Computed values

At the CCSD(T) embedded in RPA+ level, Ag_{i} diffusion in zinc-blende boron arsenide (charge state +1) (remark: The region's orbitals weren't clearly set apart from the rest in both structures, so the two regions may not be alike; this method missed its lab check) shows an energy barrier for migration in three dimensions of 1.03 eV.
According to hybrid DFT (HSE06), the (0 1 0) facet of laffittite (AgHgAsS3) (outermost layer S, subsurface Hg, from the bulk band edges) has an E_vac − E_CBM of 4.42 eV.
According to DFT (r2SCAN), the (0 1 0) facet of strontium thioaluminate in Fddd (outermost layer S, subsurface 2 Sr, from the bulk band edges) has an ionization energy of 5.53 eV.
According to DFT (r2SCAN), the (1 1 0) facet of MgGa2GeN4 in I-42m (outermost layer N, subsurface 2 Ga, from the bulk band edges) has an ionization energy of 6.49 eV.
According to DFT (r2SCAN), the (0001) surface of YF3 in P-3c1 (ending in 3 F over F, from the bulk band edges) has an ionization energy of 9.46 eV.
At the r2SCAN+rVV10 with HSE06 band edges level, interstitial aluminum in 2H-tungsten disulfide (in the growth that favours it most) (remark: further charges may be stable) shows a defect formation energy E^f for a mid-gap Fermi level of 3.18 eV.
At the hybrid DFT (HSE06) level, the complex formed by substitutional fluorine on the oxygen site and substitutional fluorine on the oxygen site in B1 magnesium oxide shows a (2+/0) level relative to the valence band maximum of 5.99 eV and a (2+/0) level's depth below the conduction band minimum of 0.55 eV.
At the r2SCAN with HSE06 band edges level, F vacancy in RbHfF5 in Cmce (site 16g at 0.14 0.21 0.29) shows a ZPL (h⁺ capture at q = 0) of 6.88 eV, a reorganisation energy λ for hole capture by a centre of charge 0 of 2.17 eV, an avg. phonon energy (h⁺ capture at q = 0) of 42 meV, a lower bound to the Huang-Rhys S factor for hole capture at a centre in charge state 0 of 52.2, a classical barrier for nonradiative hole capture in charge state 0 of 2.55 eV and a luminescence band maximum for radiative capture of a hole by the defect with charge 0 of 4.71 eV.
At the hybrid DFT (HSE06) level, a magnesium interstitial in SrMgGe in Pnma (remark: further charges may be stable) shows a (2+/+) level relative to the valence band maximum of 0.37 eV, a (2+/+) level's depth below the conduction band minimum of 0.02 eV, a (+/0) level relative to the valence band maximum of 0.39 eV and a (+/0) level's depth below the conduction band minimum of 0.00 eV.
According to hybrid DFT (HSE06), the (10-11) facet of rhombohedral yttrium oxyfluoride in R-3m (outermost layer F, subsurface Y, from the bulk band edges) has an ionization energy of 8.23 eV.
At the r2SCAN with HSE06 band edges level, substitutional lithium on the calcium site in CaTiTeO6 in P312 shows an emission linewidth at 300 K for electron capture by the 0 charge state of 0.73 eV.
At the hybrid DFT (HSE06) level, the complex formed by a vacant oxygen site and a vacant oxygen site in zirconium silicate in I4_1/amd shows a magnetic moment (q = +4) of 0 μ_B, a magnetic moment (q = +1) of 1 μ_B, a magnetic moment (q = 0) of 0 μ_B, a magnetic moment (q = -2) of 0 μ_B and a magnetic moment (q = -3) of 1 μ_B.
According to RPA+ on HSE06's orbitals, He_{i} diffusion in zinc-blende ZnSe (charge state 0) (remark: this method missed its lab check) has an energy barrier for migration in three dimensions of 0.65 eV.
At the DFT (r2SCAN) level, the (1 0 0) facet of ScTi2N in Cmmm (outermost layer ScTi2N, subsurface ScTi2N) shows a surface relaxation Δz of the outer Ti atoms (relative to the slab center, outward positive) of -0.07 angstrom, a surface relaxation Δz of the outer N atoms (relative to the slab center, outward positive) of 0.10 angstrom and a surface relaxation Δz of the outer Sc atoms (relative to the slab center, outward positive) of -0.10 angstrom.
According to r2SCAN with HSE06 band edges, substitutional magnesium on the copper site in ErCuS2 in Pnma (in the growth that favours it most) has a ΔEf(q = +1) with the Fermi energy at the VBM of -0.20 eV and a ΔEf(q = 0) with the Fermi energy at the VBM of 2.41 eV.
According to DFT (r2SCAN), the (0 0 1) facet of α-C2SH (Ca2SiO3(OH)2) (outermost layer half a layer of O, subsurface H, O, Si, Ca, 2 O and H) has a γ_surf of 1.07 J/m2.
According to r2SCAN with HSE06 band edges, Bi vacancy in Sr2Bi2O7 in Imma (site 4d at 0.25 0.25 0.75) (remark: further charges may be stable) has an unpaired electron number in the q = +3 state of 2 and an unpaired electron number in the q = +2 state of 1.
At the DFT (r2SCAN) level, the (1 0 1) facet of Bi2TiO5 in Pnma (outermost layer half a layer of O, subsurface O, Ti, half a layer of O and Bi) shows a half the trace of the surface stress tensor (tensile positive) of 0.1 N/m.
According to DFT (r2SCAN), the (001) surface of NdCoSi3 in I4mm (ending in Nd over Si) has a work function of 2.74 eV.
At the DD-RSH-CAM level, a germanium antisite on the nitrogen site in magnesium germanium nitride in Cm (site 2a at 0.2 0 0.09) (remark: further charges may be stable) shows a (3+/2+) level relative to the valence band maximum of 0.04 eV, a (3+/2+) level's depth below the conduction band minimum of 3.35 eV, a (2+/+) level relative to the valence band maximum of 0.65 eV, a (2+/+) level's depth below the conduction band minimum of 2.75 eV, a (+/0) level relative to the valence band maximum of 1.20 eV and a (+/0) level's depth below the conduction band minimum of 2.20 eV.
According to DD-RSH-CAM, a vacant sulfur site in ordered ZnSe0.25S0.75 in R3m (site 3a at 0 0 0.56) (remark: further charges may be stable) has a (2+/0) level relative to the valence band maximum of 1.58 eV, a (2+/0) level's depth below the conduction band minimum of 1.76 eV, a (0/−) level relative to the valence band maximum of 2.95 eV, a (0/−) level's depth below the conduction band minimum of 0.39 eV, a (−/2−) level relative to the valence band maximum of 3.11 eV and a (−/2−) level's depth below the conduction band minimum of 0.23 eV.
At the r2SCAN with HSE06 band edges level, substitutional fluorine on the selenium site in Cu6Zn3Sn3Se4S8 in Cm (site 2a at 0.22 0 0.42) (remark: further charges may be stable) shows a (+/−) level relative to the valence band maximum of 0.69 eV and a (+/−) level's depth below the conduction band minimum of 0.24 eV.
At the DFT (r2SCAN) level, dilute substitutional carbon on the nitrogen site in Sc3GaN in Pm-3m shows a dissolution enthalpy under solute-saturated conditions of 0.01 eV and a ΔV of 5.4 Å³ per solute atom.
According to r2SCAN+rVV10, AcHAt2 in R3m has a formation energy of -1.34 eV per atom.